DFT results

At the PET-OMAD-S+D3(BJ) (machine-learned potential) level, Ga5P2As3 (space group Imm2) shows a lowest q = 0 optical phonon frequency ν_opt (minus sign if imaginary) of 60.39 cm-1.

At the DFT-PBE level, BaPbSn2O6 (space group Amm2) shows an a of 8.322 Å, a length of lattice vector b of 5.885 Å and a lattice parameter c of 5.926 Å.

At the DFT (LDA) level, Sn2Pb2SeS3 (space group P4/mmm) shows a volume of 24.5 Å³ per atom.

At the DFT-PBE level, an In_Si center in B20 cobalt monosilicide (1 in 16) shows an a of 4.474 Å, a ⟨d⟩ from the doped site to its 13 NNs of 2.654 Å and a ΔV/V (per-atom volumes) of 3.027 %.

At the vdW-DF-cx level, the (111) L12 NbCo3 surface (space group Pm-3m) (12.4 Å film) (remark: doubtful: it includes the strain energy of another functional's geometry) shows a surface energy of 3.30 J m-2.

At the PBE+D3(BJ) level, InGa3Se4 (space group P3m1) shows a calculated max. energy gap near EF of 0.555 eV and a calculated E_LUMO − E_HOMO of 0.555 eV.

At the DFT-PBE level, a (110) film of strontium monosulfide (about 8 Å thick, with Ba for the outermost Sr) shows an electron affinity of 1.44 eV.

According to DFT-PBE, Nb2RuWO8 (space group P-1) has a volumetric mass density of 7.854 g/cm³, an avg. NN distance rNN of 2.014 Å, an a of 5.006 Å, a length of lattice vector b of 5.019 Å, a lattice parameter c of 5.041 Å and a mean W–neighbor distance (6 nearest neighbors) of 2.004 Å.